Simulation summary

DFT-r2SCAN run on SrCaIn4O8 in R3m finished: gap slope with pressure = 27.0 meV/GPa, calculated gap slope with log volume = -3.46 eV, calculated least direct gap slope with log volume = -3.83 eV, hydrostatic bulk modulus = 128 GPa
r2SCAN+U run on MgMn₄O₈ in No. 2 finished: gap slope with pressure = -2.5 meV/GPa, calculated gap slope with log volume = 0.23 eV, calculated least direct gap slope with log volume = 0.16 eV, log moment slope with log volume = 0.19, hydrostatic bulk modulus = 94.7 GPa
DFT-r2SCAN run on Sc3TaO7 in Cmcm finished: gap slope with pressure = -13.8 meV/GPa, calculated gap slope with log volume = 2.58 eV, calculated least direct gap slope with log volume = 2.58 eV, hydrostatic bulk modulus = 187 GPa
r2SCAN+rVV10 run on BaYAgS₃ in No. 12 finished: gap slope with pressure = -46.8 meV/GPa, calculated gap slope with log volume = 2.98 eV, calculated least direct gap slope with log volume = 2.90 eV, hydrostatic bulk modulus = 63.8 GPa
DFT-r2SCAN run on Sr₃(AsO₄)₂ in No. 166 finished: gap slope with pressure = 65.3 meV/GPa, calculated gap slope with log volume = -5.91 eV, calculated least direct gap slope with log volume = -4.88 eV, hydrostatic bulk modulus = 90.5 GPa
DFT-r2SCAN run on BaNbAsO₆ in No. 149 finished: gap slope with pressure = 4.2 meV/GPa, calculated gap slope with log volume = -0.40 eV, calculated least direct gap slope with log volume = -0.40 eV, hydrostatic bulk modulus = 95.4 GPa
DFT-r2SCAN run on Zr(C₂O₄)(OH)₂ in No. 15 finished: gap slope with pressure = 13.1 meV/GPa, calculated gap slope with log volume = -0.63 eV, calculated least direct gap slope with log volume = -0.44 eV, hydrostatic bulk modulus = 48.2 GPa
DFT-r2SCAN run on Li₂(OH)I in No. 62 finished: gap slope with pressure = 189 meV/GPa, calculated gap slope with log volume = -3.06 eV, calculated least direct gap slope with log volume = -3.17 eV, hydrostatic bulk modulus = 16.2 GPa
r2SCAN+U run on Zn₂Co₃O₈ in No. 2 finished: gap slope with pressure = -6.9 meV/GPa, calculated gap slope with log volume = 1.13 eV, calculated least direct gap slope with log volume = 0.89 eV, log moment slope with log volume = 0.84, hydrostatic bulk modulus = 164 GPa
DFT-r2SCAN run on Zn7P10 in Fdd2 finished: gap slope with pressure = 3.5 meV/GPa, calculated gap slope with log volume = -0.26 eV, calculated least direct gap slope with log volume = -0.90 eV, hydrostatic bulk modulus = 75.3 GPa
DFT-r2SCAN run on Ca₃ZnON₂ in No. 123 finished: gap slope with pressure = -24.5 meV/GPa, calculated gap slope with log volume = 2.32 eV, calculated least direct gap slope with log volume = -1.68 eV, hydrostatic bulk modulus = 94.4 GPa
r2SCAN+U run on FeP₃O₁₁ in No. 15 finished: gap slope with pressure = 47.4 meV/GPa, calculated gap slope with log volume = -0.62 eV, calculated least direct gap slope with log volume = -0.62 eV, log moment slope with log volume = 0.00, hydrostatic bulk modulus = 13.1 GPa
r2SCAN+rVV10 run on C2H6ClCuSe in P21/c finished: gap slope with pressure = 89.5 meV/GPa, calculated gap slope with log volume = -1.34 eV, calculated least direct gap slope with log volume = -0.79 eV, hydrostatic bulk modulus = 14.9 GPa
r2SCAN+rVV10 run on C26H22Ag2F14O4S2 in P-1 finished: gap slope with pressure = -117 meV/GPa, calculated gap slope with log volume = 1.49 eV, hydrostatic bulk modulus = 12.7 GPa
r2SCAN+U run on Sr₃Mn₂HfO₉ in No. 164 finished: gap slope with pressure = 35.7 meV/GPa, calculated gap slope with log volume = -6.44 eV, calculated least direct gap slope with log volume = -6.82 eV, log moment slope with log volume = 0.48, hydrostatic bulk modulus = 180 GPa
r2SCAN+rVV10 run on BiIn₃S₄ in No. 9 finished: gap slope with pressure = 22.2 meV/GPa, calculated gap slope with log volume = -0.79 eV, calculated least direct gap slope with log volume = -0.50 eV, hydrostatic bulk modulus = 35.7 GPa
DFT-r2SCAN run on Ba₃Rh(BO₃)₃ in No. 148 finished: gap slope with pressure = 27.0 meV/GPa, calculated gap slope with log volume = -2.51 eV, calculated least direct gap slope with log volume = -2.51 eV, hydrostatic bulk modulus = 93.2 GPa
DFT-r2SCAN run on Cu3In3O8 in P21/c finished: gap slope with pressure = 5.3 meV/GPa, calculated gap slope with log volume = -0.75 eV, calculated least direct gap slope with log volume = -1.31 eV, log moment slope with log volume = 0.21, hydrostatic bulk modulus = 141 GPa
r2SCAN+U run on Y₂NiAlO₆ in No. 14 finished: gap slope with pressure = 5.2 meV/GPa, calculated gap slope with log volume = -0.98 eV, calculated least direct gap slope with log volume = -1.44 eV, log moment slope with log volume = 1.78, hydrostatic bulk modulus = 188 GPa
r2SCAN+rVV10 run on C₂₆H₃₂N₂O₈ in No. 2 finished: gap slope with pressure = -87.2 meV/GPa, calculated gap slope with log volume = 1.08 eV, calculated least direct gap slope with log volume = 0.99 eV, hydrostatic bulk modulus = 12.4 GPa
DFT-r2SCAN run on Ba₂SrRhO₆ in No. 225 finished: gap slope with pressure = 9.2 meV/GPa, calculated gap slope with log volume = -1.02 eV, calculated least direct gap slope with log volume = -1.02 eV, log moment slope with log volume = 0.12, hydrostatic bulk modulus = 111 GPa
r2SCAN+rVV10 run on CuScSnTe₃ in No. 63 finished: gap slope with pressure = -14.3 meV/GPa, calculated gap slope with log volume = 0.71 eV, calculated least direct gap slope with log volume = -0.26 eV, hydrostatic bulk modulus = 49.4 GPa
DFT-r2SCAN run on BaMgF4 in Cmc21 finished: gap slope with pressure = 127 meV/GPa, calculated gap slope with log volume = -7.25 eV, calculated least direct gap slope with log volume = -5.74 eV, hydrostatic bulk modulus = 57.2 GPa; vs lab value: bulk modulus 60.65 GPa (orthorhombic, 293 K, adiabatic, Hill average of measured single-crystal constants, ultrasonic pulse)
DFT-r2SCAN run on TiSn₇O₁₆ in No. 71 finished: gap slope with pressure = 50.5 meV/GPa, calculated gap slope with log volume = -10.4 eV, hydrostatic bulk modulus = 207 GPa